Calculated properties

Calculations on Fe substituting for Ni in L12 Ni3Sn (Pm-3m) (1 in 24) with PBEsol yield an electronic DOS in a window of about ±0.4 eV centered on the Fermi energy of 0.745 states/eV per atom, a spin polarization around the Fermi energy of -16.89 %, a total spin moment per cell of 3.199 μB and a largest on-site spin moment of 2.403 μB.

With r²SCAN+rVV10, we obtain for a (112̄0)-oriented Ru₂PtNiAl₄ surface (R3̄m, rhombohedral) (film 6.3 angstroms in thickness) a surface formation energy of 2.29 J/m².